DFT results

r2SCAN+rVV10 with HSE06 band edges predicts that Zn vacancy in AgZnInSe3 [Cm] (remark: further charges may be stable) has a (-/2-) thermodynamic transition level above the valence band edge of 0.52 eV and a (-/2-) thermodynamic transition level below the conduction band edge of 0.43 eV.
HSE06 predicts that an O monovacancy in dolomite-type MgSn(BO3)2 (remark: further charges may be stable) has a (2+/0) thermodynamic transition level above the valence band edge of 2.85 eV and a (2+/0) thermodynamic transition level below the conduction band edge of 2.99 eV.
r2SCAN predicts that the (10-11) surface of C14 HfAl2 [P63/mmc] (ending in half a plane of Al over 2 Al) has an outward shift δz of outer Al atoms with respect to mid-slab of -0.21 angstrom.
r2SCAN gives the (100) surface of Cu2TiS3 [C2/m] (ending in Cu over S) a calculated surface band gap of 0.41 eV.